Simulation summary

Task: estimate the HSE06 result for W on In's site near the interface of amorphous Al2O3 on bixbyite In2O3(001) (6.6 Å into the bixbyite In2O3 from interface 1) (remark: one site in one model; shallow levels aren't counted).
Answer: stable defect charge at E<sub>F</sub> = 0, with E<sub>F</sub> measured from the VBM of bixbyite In<sub>2</sub>O<sub>3</sub> 3 e and energetically favored defect charge for a Fermi energy at the bottom of the bixbyite In<sub>2</sub>O<sub>3</sub> conduction band 2 e